Calculated properties

With r2SCAN, we obtain for the (01-18) surface of CaTa2N2 in R-3m, No. 166 an E_surf of 1.72 J m-2.
With r2SCAN+rVV10, we obtain for the (1 1 0) surface of Ag4Mg14InSbTe20 in I-4, No. 82 (remark: may be polar) an E_surf of 0.52 J m-2.